DFT results

According to r²SCAN on r²SCAN+rVV10 geometries, an O atom (bonded to O, and to N of the surface) of intact adsorbed O2 on clean (10-10) surface of GaN (adsorption density 1.01 nm⁻²) (remark: less sure, as electrons probably drifted into a level that the hole pulls down) has a Bader charge of O (with the core hole, counting its charge) of -0.13 e and an adsorbate's gain of Bader electrons with the core hole (which overstates the charge transfer) of 0.57. At the r²SCAN+rVV10 level, the reaction Zr-O + HBr → Zr-Br + H-O of one molecule with one Zr-O bond in amorphous Zr2Al2O7 (at one 2.03 Å bond picked for a low transition state, with the attacked Zr bonded to 7 O, and the leaving O to 1 Al and 2 Zr at angles of 104° and 129° to the bond) (remark: this method missed its lab check on reaction energies; a learned potential made the glass; other bonds change too; the search is unsure in glasses with a metal; the molecule falls apart with no barrier; the attacked bond doesn't fully break) shows a reaction energy (from the free gas and the empty glass, negative if favourable) of 0.37 eV.